r²SCAN gives Ni2As (space group P4/nmm) a field gradient Vzz (As) of -7.08 ×10²¹ V/m², a field gradient's asymmetry (As) of 0.00, a quadrupole coupling size (As) of 53.3 MHz and a highest NQR line (As) of 26.6 MHz.